Compound	System	Functional	Remark	ΔE_elec of reaction [eV]	ΔG_rxn (200 °C, each gas at 1 bar) [eV]	ΔG_rxn (300 °C, each gas at 1 bar) [eV]	ΔG_rxn (400 °C, each gas at 1 bar) [eV]
reaction Rh(acac)3(g) + 9/2 N2H4(g) → Rh(s) + 9 HCN(g) + 6 CO(g) + 15 H2(g)	acac: acetylacetonate	rev-vdW-DF2	this method missed its lab check, putting depositions too far uphill	20.15	-0.78	-4.24	-7.74
deposition of solid Mo from gaseous Mo(CH2CHCH2)4 and H2O2 by Mo(CH2CHCH2)4 + 12 H2O2 → Mo + 12 CO2 + 22 H2, with all other species gaseous	-	optB88-vdW//rev-vdW-DF2	this method missed its lab check, putting depositions too far uphill	-31.52	-47.66	-50.16	-52.69
the reaction Ru(cymene)(tmm)(g) + 28 O3(g) → Ru(s) + 14 CO2(g) + 10 H2(g) + 28 O2(g)	cymene: p-cymene, tmm: trimethylenemethane	RPBE//rev-vdW-DF2	this method missed its lab check, putting depositions too far uphill	-95.67	-111.83	-114.92	-117.99
the reaction Ir(C2H4)2(acac)(g) + 47/2 H2O2(g) → Ir(s) + 9 CO2(g) + 31 H2O(g)	acac: acetylacetonate	RPBE//rev-vdW-DF2	this method missed its lab check, putting depositions too far uphill	-75.56	-86.08	-88.16	-90.18
the reaction Co(CO)3(NO)(g) + 2/3 Si3H8(g) → CoSi2(s) + 3 CO(g) + 8/3 H2(g) + NO(g)	-	r2SCAN+rVV10//rev-vdW-DF2	this method missed its lab check, putting depositions too far uphill	1.87	-1.28	-1.87	-2.45